| Compound | Space group | Functional | Average DOS within approximately ±0.4 eV of the Fermi level [states/eV per atom] | Largest local spin magnetic moment μ_spin [Bohr magnetons] |
|---|---|---|---|---|
| trigonal CoNiRu | P3m1, trigonal | PBE | 1.374 | 1.506 |